Calculated properties

bixbyite scandium(III) oxide, Pt-on-Sc substitution, on the 24d site with 6 O neighbours at a mean 2.12 Å by r²SCAN -> Bader charge of the Pt atom (defect charge +2) 1.77 e, Bader charge of the Pt atom (defect charge +1) 1.56 e, Bader charge of the Pt atom (defect charge 0) 1.24 e, Bader charge of the Pt atom (defect charge -1) 0.84 e, Bader charge of the Pt atom (defect charge -3) -0.08 e
ferroelectric LiNbO3 in R3c, Pt on Nb's site by r²SCAN -> Bader charge of the Pt atom (defect charge +5) 2.34 e, Bader charge of the Pt atom (defect charge +4) 2.22 e, Bader charge of the Pt atom (defect charge +3) 2.17 e, Bader charge of the Pt atom (defect charge +2) 2.13 e, Bader charge of the Pt atom (defect charge +1) 2.03 e, Bader charge of the Pt atom (defect charge 0) 1.89 e
2H-molybdenum diselenide in P6<sub>3</sub>/mmc, no. 194, Pt interstitial defect by r²SCAN+rVV10 -> Bader charge of the Pt atom (defect charge 0) -0.19 e
CuAu-ordered GaAlAs2 in P-4m2, interstitial Pt, an ordered alloy by r²SCAN -> Bader charge of the Pt atom (defect charge +1) -0.91 e, Bader charge of the Pt atom (defect charge 0) -0.97 e